With rev-vdW-DF2, we obtain for the reaction RuCp2* → Ru(Cp)* + (Cp)* on Al-terminated RuAl(100) precovered with 14.9 Al per nm² (slab area 1.61 × 10⁻¹⁴ cm² per cell) (remark: the layer is metastable; DFT didn't follow the whole path) a Ru-C separation at the saddle point for the dissociating bond of 2.22 angstrom, a transition-state imaginary-mode wavenumber with immobile slab atoms, sign dropped of 82 1/cm, a net charge on the adsorbate at the saddle point (Bader partitioning) of -0.87 e and a ZPVE correction to the forward barrier height of -0.02 eV. Calculations on the reaction Ru(cymene)(tmm)* → Ru(tmm)* + cymene* on Ru(0001) precovered with 5.0 H per nm² (1.59 nm² cell, cymene: p-cymene, tmm: trimethylenemethane) with rev-vdW-DF2 (remark: the search may have missed a lower arrangement of the layer; the saddle is mainly another motion than the bond's breaking) yield a Ru-C separation at the saddle point for the dissociating bond of 2.23 angstrom, a transition-state imaginary-mode wavenumber with immobile slab atoms, sign dropped of 36 1/cm, a net charge on the adsorbate at the saddle point (Bader partitioning) of -0.16 e and a ZPVE correction to the forward barrier height of -0.06 eV.